formula & case & method & remark & change in ideal tensile strength relative to the clean grain boundary [%] \\
\hline
Ta replacing Cu at the Σ5 [001](210) symmetrical tilt boundary of fcc Cu & coverage of 1 Ta per 0.14 nm² of grain boundary, strained in tension perpendicular to the boundary at 0 K without Poisson contraction, 30-site bicrystal supercell with a smallest lateral dimension of 3.6 Å and boundaries separated by 12 Å & PBEsol & not checked against measurements; too small to tell from the scatter between runs & 7.4 \\